Compound  Space group  Method  Remark  Result  observed
samarium oxide  C2/m, #12  HSE06 hybrid DFT  4f levels left out  theoretical smallest direct gap 5.41 eV  Sm2O3 (B-form, C2/m): optical gap = 5.04 eV (film, 298 K, UV absorption edge)
Cd3In4Al  I4/mmm, #139  r²SCAN+rVV10  -  transport spin polarization (negative if minority spins dominate) 0.00 %; √⟨v_F²⟩ 14.34 10⁵ m/s; lowest Drude plasma frequency in any crystal direction 9.26 eV; ρλ 8.3 10⁻¹⁶ Ω m²; resistivity × electron MFP, best axis 8.1 10⁻¹⁶ Ω m²; resistivity–mean free path product along the least favorable axis 8.8 10⁻¹⁶ Ω m²  -
ReB2-type WB2  P63/mmc  r2SCAN meta-GGA  -  heat of formation -0.37 eV/atom  -
ordered Hg0.5Cd0.5As2  Pc, #7  r²SCAN+rVV10  -  shear elastic modulus 22 GPa; Young's modulus 57 GPa  -